DFT results

GaNTi3(110) surface in Pm-3m, no. 221 by r2SCAN meta-GGA → surface energy σ 2.1 J m⁻²
Rb2CrO3 in C2/c by r2SCAN+U → bulk elastic modulus 56 GPa
Y6RuSe5 in C2/m by HSE06 hybrid DFT → density 5.78 g/cm^3, energy relative to competing phases -32 meV/atom
GaIn3O6 in Ia-3, no. 206, temperature: 300, grain: 20, mass of: Ga, mass: 50.9 by Boltzmann equation in PET-MAD, on a structure that the potential relaxed and DFT didn't, with Ga's mass set to 50.9 → orientationally averaged lattice thermal conductivity κ_lat with boundary scattering in 20 nm grains and one element's mass modified (ML potential, BTE, T = 300 K) 2.83 W m⁻¹ K⁻¹
Cd2HgS3 in Imm2, no. 44 by HSE06 hybrid DFT → computed electronic band gap 1.5 eV
Ge3Ni4Si(016) surface in P2_1/m, no. 11, NSP calculation by r2SCAN meta-GGA → vacuum work function 4.6 eV
Bi17O34W3 in P1, no. 1 by r2SCAN+U+rVV10, with HSE06's ε∞ → highest zone-centre phonon wavenumber with the longitudinal-optical (LO) correction 880 1/cm, combined spectral width of the hyperbolic regions 596 1/cm
α-Al2O3 in R-3c by HSE06 hybrid DFT → computed min. direct gap 8.16 eV; vs measured: band gap = 8.7 eV (hR10, ceramic, >99% purity)
Al3RuSc2 in P6_3/mmc, no. 194 by r2SCAN+rVV10 → formation energy per atom -0.7 eV/atom
Mn3Na5O10Sb2 in P1, no. 1 by r2SCAN+U → bulk elastic modulus 84 GPa
Al2Ga2La in I4/mmm, no. 139 by r2SCAN meta-GGA → density 5.45 g/cm^3, energy relative to competing phases -17 meV/atom, cohesive energy 3.91 eV/atom, N(EF) 0.46 per eV per atom
AsCd2I in I-42d, no. 122, temperature: 300 by r2SCAN+rVV10 → c-axis κ_lat at 300 K from first-principles Boltzmann transport (r²SCAN) 0.70 W m⁻¹ K⁻¹